DFT results

Crystal & Case & Method & Result \\
\hline
product complex of the gas-phase protolysis Ni(CH2CHCH2)Cp + CH3CH(CH3)OH → Ni(CH3CH(CH3)O)Cp + CH3CHCH2 & calculated as a singlet & ωB97X-D3(BJ) & H–C distance (bond formed in the reaction) 1.10 Å; Mayer bond order of the new H–C bond made by the reaction 0.95 \\
saddle point for the gas-phase SiCl$_{2}$(CH$_{3}$)$_{2}$ + HCl → SiCl$_{3}$CH$_{3}$ + CH$_{4}$ protonolysis reaction & on the S = 0 spin surface & ωB97X-D3(BJ) & incipient H–C bond distance 1.24 Å; Mayer bond order of the forming H-C bond 0.50 \\